Calculated properties

| Crystal | Space group | Case | Functional | Result |
|---|---|---|---|---|
| La2SeSF2 | P21/m | 2 + 2 superlattice | SevenNet-l3i5 (machine-learned potential) | polycrystalline shear modulus in the Voigt-Reuss-Hill approximation 34.99 GPa; Young's modulus (Voigt–Reuss–Hill average) 92.97 GPa; Hill-averaged Poisson ratio 0.328; aggregate compressional wave velocity V_P 4.820 km/s; polycrystalline transverse sound velocity 2.436 km/s; θ_D^el 299.4 K |
| Ti4Ag | I4/mmm | - | EAM (force field) | polycrystalline shear modulus in the Voigt-Reuss-Hill approximation 31.97 GPa; Young's modulus (Voigt–Reuss–Hill average) 86.52 GPa; elastic stiffness coefficient c11 159.3 GPa; elastic stiffness coefficient c12 48.63 GPa; elastic stiffness coefficient c13 86.82 GPa; elastic stiffness coefficient c33 120.3 GPa |
| ordered Sr0.5Ca0.5O | P-3m1, no. 164 | 3:3 superlattice | MACE-MPA-0+D3(BJ) (machine-learned potential) | polycrystalline shear modulus in the Voigt-Reuss-Hill approximation 68.58 GPa; Young's modulus (Voigt–Reuss–Hill average) 167.5 GPa; Hill-averaged Poisson ratio 0.221; aggregate compressional wave velocity V_P 6.665 km/s; polycrystalline transverse sound velocity 3.987 km/s; θ_D^el 528.4 K |
| AuPt4Ru | Amm2, no. 38 | - | PET-OMat-S (machine-learned potential) | polycrystalline shear modulus in the Voigt-Reuss-Hill approximation 48.13 GPa; Young's modulus (Voigt–Reuss–Hill average) 134.6 GPa; max. Γ phonon freq. (computed cell) 172.5 cm^-1; Hill-averaged Poisson ratio 0.399; aggregate compressional wave velocity V_P 3.878 km/s; polycrystalline transverse sound velocity 1.593 km/s |
| MoWAg2CuAl3 | Pm | 2 + 2 superlattice | EAM (force field) | polycrystalline shear modulus in the Voigt-Reuss-Hill approximation 33.67 GPa; Young's modulus (Voigt–Reuss–Hill average) 90.33 GPa; Hill-averaged Poisson ratio 0.341; aggregate compressional wave velocity V_P 4.152 km/s; polycrystalline transverse sound velocity 2.038 km/s; θ_D^el 268.3 K |
| BaSrLa2N2O2 | R3m | 1 + 1 superlattice | MACE-MPA-0+D3(BJ) (machine-learned potential) | polycrystalline shear modulus in the Voigt-Reuss-Hill approximation 53.56 GPa; Young's modulus (Voigt–Reuss–Hill average) 135.6 GPa; elastic stiffness coefficient c11 172.9 GPa; elastic stiffness coefficient c12 60.19 GPa; elastic stiffness coefficient c13 57.03 GPa; elastic stiffness coefficient c33 173.2 GPa |
| Al4GaGeMn2 | P-3m1, no. 164 | 2:2 superlattice | PET-OMat-S (machine-learned potential) | polycrystalline shear modulus in the Voigt-Reuss-Hill approximation 34.58 GPa; Young's modulus (Voigt–Reuss–Hill average) 93.94 GPa; Hill-averaged Poisson ratio 0.358 |
| ordered Ta0.5Nb0.5N | Pmma, no. 51 | 1:1 superlattice | PET-OMat-S (machine-learned potential) | polycrystalline shear modulus in the Voigt-Reuss-Hill approximation 177.8 GPa; Young's modulus (Voigt–Reuss–Hill average) 453.6 GPa; Hill-averaged Poisson ratio 0.276; aggregate compressional wave velocity V_P 7.048 km/s; polycrystalline transverse sound velocity 3.920 km/s; θ_D^el 587.4 K |
| SiSn | F-43m | - | DFT-PBEsol | polycrystalline shear modulus in the Voigt-Reuss-Hill approximation 38.34 GPa; Young's modulus (Voigt–Reuss–Hill average) 95.27 GPa; elastic stiffness coefficient c11 98.29 GPa; elastic stiffness coefficient c12 43.31 GPa; elastic stiffness coefficient c44 47.92 GPa; Hill-averaged Poisson ratio 0.242 |
| NiPtZn6 | P4/mmm | 1 + 1 superlattice | PET-OMat-S (machine-learned potential) | polycrystalline shear modulus in the Voigt-Reuss-Hill approximation 39.96 GPa; Young's modulus (Voigt–Reuss–Hill average) 107.8 GPa; Hill-averaged Poisson ratio 0.349 |
| CCd2SiTi4 | P2/m, no. 10 | 1:1 superlattice | PET-OMAD-S (machine-learned potential) | polycrystalline shear modulus in the Voigt-Reuss-Hill approximation 33.09 GPa; Young's modulus (Voigt–Reuss–Hill average) 87.81 GPa; Hill-averaged Poisson ratio 0.327; aggregate compressional wave velocity V_P 4.747 km/s; polycrystalline transverse sound velocity 2.408 km/s; θ_D^el 315.0 K |
| ordered Ba2Zn0.5Cd0.5 | P4/nmm, no. 129 | 2:2 superlattice | PET-OMAD-S (machine-learned potential) | polycrystalline shear modulus in the Voigt-Reuss-Hill approximation 11.89 GPa; Young's modulus (Voigt–Reuss–Hill average) 27.63 GPa; Hill-averaged Poisson ratio 0.162; aggregate compressional wave velocity V_P 2.481 km/s; polycrystalline transverse sound velocity 1.576 km/s; θ_D^el 148.4 K |